Calculated properties

* ordered WS$_{1.5}$Se$_{0.5}$, ultrathin sheet, +0.5% uniaxial strain in its plane, at right angles to a shortest lattice vector: r²SCAN (remark: doubtful) conduction band minimum below the vacuum level 3.54 eV
* OPb, ultrathin sheet, +3% biaxial strain in its plane: PBE0 conduction band minimum below the vacuum level 1.52 eV